Task: estimate the PBEsol result for Sr2NiO3F [P4/nmm].
Answer: formation energy -2.40 eV/atom

Task: estimate the r²SCAN result for C6H7N3O3 [P2_1/c] (remark: doubtful).
Answer: hole conductivity effective mass (directional harmonic mean) 5.194 m_e